DFT results

With LAK on r2SCAN geometries, we obtain for an O atom (neighbours Ga at 2.03 Å (which has 4 O), Zn at 2.04 Å (4 O), In at 2.09 Å (6 O), Zn at 2.11 Å (4 O); 3.61 Å from the defect) at interstitial H (charge -1; as H on metal; nearest metals Zn at 1.7 Å, In at 2.1 Å, Zn at 2.9 Å, Ga at 3.0 Å and In at 3.2 Å) in a-InGaZnO$_{4}$ (remark: such values missed their lab check; a learned potential made the glass; usually not the lowest form at this charge; includes a lasting rearrangement of the glass) a ¹⁷O quadrupole coupling constant (C_Q) of -2.28 MHz and an EFG tensor asymmetry of 0.57. Calculations on gaseous GaCl (name: gallium monochloride) with ωB97M-V//ωB97X-D3(BJ) yield a Ga 4p AO contribution to the excess-electron MO (optimized anion) of 93 %, a Cl 3p AO contribution to the excess-electron MO (optimized anion) of 4 % and an rms radius of the added electron's orbital at the anion equilibrium geometry of 2.6 angstrom. With PBEsol, we obtain for interstitial tin diffusion in w-AlN (path: the lowest for long-range travel within one plane, charge 0) (remark: depends on the cell's size; not checked against measurements) a barrier height for migration of 1.22 eV. Calculations on the aq. reaction producing SiH$_{3}$(NH$_{2}$) + SiF(NH$_{2}$)$_{3}$ from HF + Si(NH$_{2}$)$_{3}$(NHSiH$_{3}$) (undissociated species, c = 1 mol/L, pure H2O as implicit solvent only) with LC-ωPBE-D3(BJ)/SMD//B3LYP-D4 (remark: checked against only a few measurements; the continuum hydrates HF too weakly) yield a ΔG$_{rxn}$ at 25 °C of -81.9 kJ/mol. Calculations on the Co + Br system (two neutral atoms in free space) (unrestricted formalism, lowest electronic state obtained) with scalar-relativistic CCSD(T) (remark: unlike r2SCAN's) yield a N↑ − N↓ at 1 Å separation of 0.00. Calculations on a perovskite cell of 4 SrTiO$_{3}$ units with 1 of its titanium atoms replaced by zirconium ((001) film coherently strained to SrMoO$_{3}$, space group P1, pseudocubic axes with a ≤ b) with PBEsol (remark: not checked against measurements; for one orientation of the dopants; the cell is polar, so this may be a frozen ferroelectric's response; omits the quantum motion that keeps real SrTiO3 non-polar; includes local shifts around the defects) yield a P$_{ion}$ (formal charges) of 17.0 μC/cm². With optB88-vdW//rev-vdW-DF2, we obtain for Mo(NH$_{2}$)(PF$_{3}$)* → Mo(NH)(PF$_{3}$)* + H* on the Mo/N-terminated β-Mo$_{2}$N(001) surface (remark: this method puts whole depositions too far uphill) a surface reaction energy ΔE, each adsorbate in its own cell of -0.07 eV. Calculations on ruthenium at the zirconium position in m-ZrO$_{2}$ (total magnetic moment 1 μB for q = -3 and 0 μB for q = -4, metastable configuration at q = -4) with r2SCAN (remark: one charge is never the lowest (negative U); it has rearranged away from the named sites; the host also self-traps holes; such values missed their lab check) yield a photoluminescence linewidth at 0 K for recombination of a valence-band hole with the defect in charge state -4 of 0.43 eV.